When In3GaAlN5 (space group R3m) is calculated with HSE06, the volume is 14 Å³ per atom.